The reaction Si-CH3 + HF → Si-F + CH4 of one molecule with one Si-CH3 bond in OSG (SiCOH) with one methyl group per Si atom (modeled as Si$_{22}$C$_{22}$O$_{33}$H$_{66}$) (one representative 1.84 Å Si–C bond, first shell of attacked Si: 3 O + 1 C, of leaving C: 3 H + 1 Si at 110°, 111° and 113° from the bond, values at the reaction saddle point) was studied in r2SCAN+rVV10 (remark: the glass is a bond-switching model), where its imaginary wavenumber with the rest of the glass held still equals 630 cm-1, its distance from the attacked Si to the leaving C equals 2.11 Å, its distance from the attacked Si to the molecule's F equals 1.99 Å, its distance from the molecule's F to the transferred H equals 1.25 Å and its distance from the leaving C to the transferred H equals 1.28 Å.
The reaction Si-CH3 + HF → Si-F + CH4 of one molecule with one Si-CH3 bond in organosilicate glass (SiCOH) with two methyl groups to three Si (modelled as Si27C18O45H54) (at one 1.84 Å bond picked for a low product, with the attacked Si bonded to 3 O and 1 C, and the leaving C to 3 H and 1 Si at angles of 107°, 112° and 113° to the bond, at the transition state) was studied in r2SCAN+rVV10 (remark: the glass is a bond-switching model), where its imaginary wavenumber with the rest of the glass held still equals 567 cm-1, its distance from the attacked Si to the leaving C equals 2.08 Å, its distance from the attacked Si to the molecule's F equals 2.01 Å, its distance from the molecule's F to the transferred H equals 1.29 Å and its distance from the leaving C to the transferred H equals 1.26 Å.
The reaction Si-H + H2 → Si-H + H2 of one molecule with one Si-H bond in hydrogenated amorphous silicon carbide (SiC:H) with 42% H (modelled as Si40C44H60) (at one 1.47 Å bond picked for a low transition state, with the attacked Si bonded to 1 H and 3 C, and the leaving H to 1 Si, at the transition state) was studied in r2SCAN+rVV10 (remark: the glass is a bond-switching model; other bonds change too), where its imaginary wavenumber with the rest of the glass held still equals 1345 cm-1, its distance from the attacked Si to the leaving H equals 1.72 Å, its distance from the attacked Si to the molecule's attacking H equals 1.76 Å, its distance from the molecule's attacking H to the transferred H equals 1.08 Å and its distance from the leaving H to the transferred H equals 1.02 Å.
Within r2SCAN+rVV10, the reaction Si-O + HF → Si-F + H-O of one molecule with one Si-O bond in standard-density a-SiO$_2$ network prepared by the bond-switch technique (at the top of the reaction barrier for one typical 1.63 Å bond, first shell of attacked Si: 4 O, of departing O: 2 Si, starting angle at O 130°) (remark: the glass is a bond-switching model) is found to have an imaginary wavenumber with the rest of the glass held still of 421 cm-1, a distance from the attacked Si to the leaving O of 1.81 Å, a distance from the attacked Si to the molecule's F of 1.98 Å, a distance from the molecule's F to the transferred H of 1.09 Å and a distance from the leaving O to the transferred H of 1.29 Å.
Within r2SCAN+rVV10, the reaction Si-Si + NH3 → Si-NH2 + H-Si of one molecule with one Si-Si bond in H$_{12}$Si$_{108}$ model of a-Si:H with 10% H (at one 2.36 Å bond picked as typical, with the attacked Si bonded to 4 Si, and the leaving Si to 4 Si at angles of 88°, 102° and 111° to the bond, at the transition state) (remark: a learned potential made the glass; other bonds change too; a higher saddle may lie on the way) is found to have an imaginary wavenumber with the rest of the glass held still of 813 cm-1, a distance from the attacked Si to the leaving Si of 2.62 Å, a distance from the attacked Si to the molecule's N of 2.57 Å, a distance from the molecule's N to the transferred H of 1.67 Å and a distance from the leaving Si to the transferred H of 1.72 Å.
The reaction Si-O + H2 → Si-H + H-O of one molecule with one Si-O bond in glassy HfSiO$_4$ (at one 1.65 Å bond picked as typical, with the attacked Si bonded to 4 O, and the leaving O to 1 Si and 2 Hf at angles of 95° and 127° to the bond, at the transition state) was studied in r2SCAN+rVV10 (remark: a learned potential made the glass; other bonds change too; a higher saddle may lie on the way), where its imaginary wavenumber with the rest of the glass held still equals 743 cm-1, its distance from the attacked Si to the leaving O equals 2.33 Å, its distance from the attacked Si to the molecule's attacking H equals 1.66 Å, its distance from the molecule's attacking H to the transferred H equals 0.88 Å and its distance from the leaving O to the transferred H equals 1.41 Å.
The reaction Si-H + CH3OH → Si-OCH3 + H2 of one molecule with one Si-H bond in a-SiCN:H with 39 at.% H (modeled as Si$_{36}$N$_{22}$C$_{28}$H$_{54}$) (at one 1.49 Å bond picked as typical, with the attacked Si bonded to 2 H and 2 C, and the leaving H to 1 Si, at the transition state) was studied in r2SCAN+rVV10 (remark: the glass is a bond-switching model), where its imaginary wavenumber with the rest of the glass held still equals 1015 cm-1, its distance from the attacked Si to the leaving H equals 1.72 Å, its distance from the attacked Si to the molecule's O equals 2.00 Å, its distance from the molecule's O to the transferred H equals 1.30 Å and its distance from the leaving H to the transferred H equals 0.94 Å.
The reaction B-C + NH3 → B-NH2 + H-C of one molecule with one B-C bond in amorphous Si$_{28}$B$_{24}$N$_{54}$C$_8$H$_{10}$ cell representing SiBCN with 8 at.% H (at one 1.55 Å bond picked as typical, with the attacked B bonded to 2 N and 1 C, and the leaving C to 2 B and 2 Si at angles of 99°, 111° and 118° to the bond, at the transition state) was studied in r2SCAN+rVV10 (remark: the glass is a bond-switching model), where its imaginary wavenumber with the rest of the glass held still equals 1304 cm-1, its distance from the attacked B to the leaving C equals 2.06 Å, its distance from the attacked B to the molecule's N equals 1.53 Å, its distance from the molecule's N to the transferred H equals 1.36 Å and its distance from the leaving C to the transferred H equals 1.36 Å.
The reaction Al-O + H2O → Al-OH + H-O of one molecule with one Al-O bond in amorphous Zr2Al2O7 (at one 2.08 Å bond picked as typical, with the attacked Al bonded to 5 O, and the leaving O to 2 Al and 2 Zr at angles of 91°, 94° and 109° to the bond, at the transition state) was studied in r2SCAN+rVV10 (remark: a learned potential made the glass; other bonds change too), where its imaginary wavenumber with the rest of the glass held still equals 405 cm-1, its distance from the attacked Al to the leaving O equals 2.71 Å, its distance from the attacked Al to the molecule's O equals 2.14 Å, its distance from the molecule's O to the transferred H equals 1.15 Å and its distance from the leaving O to the transferred H equals 1.31 Å.
Within r2SCAN+rVV10, the reaction Si-O + H2 → Si-H + H-O of one molecule with one Si-O bond in amorphous Si$_{40}$O$_{40}$N$_{18}$C$_{10}$H$_{14}$ cell representing SiOCN with 11 at.% H (at one 1.66 Å bond picked for a low product, with the attacked Si bonded to 2 O, 1 N and 1 C, and the leaving O to 2 Si at an angle of 172° to the bond, at the transition state) (remark: the glass is a bond-switching model) is found to have an imaginary wavenumber with the rest of the glass held still of 974 cm-1, a distance from the attacked Si to the leaving O of 2.05 Å, a distance from the attacked Si to the molecule's attacking H of 1.70 Å, a distance from the molecule's attacking H to the transferred H of 0.94 Å and a distance from the leaving O to the transferred H of 1.29 Å.
Within r2SCAN+rVV10, the reaction Si-O + H2 → Si-H + H-O of one molecule with one Si-O bond in Si$_{28}$B$_6$P$_4$O$_{75}$ glass (a borophosphosilicate with Si, B and P in the atomic proportions 14:3:2) (at the top of the reaction barrier for one typical 1.62 Å bond, first shell of attacked Si: 4 O, of departing O: 2 Si, starting angle at O 143°) (remark: the glass is a bond-switching model; a higher saddle may lie on the way) is found to have an imaginary wavenumber with the rest of the glass held still of 718 cm-1, a distance from the attacked Si to the leaving O of 1.84 Å, a distance from the attacked Si to the molecule's attacking H of 1.63 Å, a distance from the molecule's attacking H to the transferred H of 1.24 Å and a distance from the leaving O to the transferred H of 1.07 Å.
Within r2SCAN+rVV10, the reaction Si-F + H2O → Si-OH + HF of one molecule with one Si-F bond in fluorosilicate glass (SiOF) with 7% F (modelled as Si36F8O68) (at one 1.58 Å bond picked as typical, with the attacked Si bonded to F at 1.58, O at 1.60, O at 1.61 and O at 1.61 Å, and the leaving F to 1 Si, at the transition state) (remark: the glass is a bond-switching model) is found to have an imaginary wavenumber with the rest of the glass held still of 650 cm-1, a distance from the attacked Si to the leaving F of 1.98 Å, a distance from the attacked Si to the molecule's O of 1.76 Å, a distance from the molecule's O to the transferred H of 1.14 Å and a distance from the leaving F to the transferred H of 1.25 Å.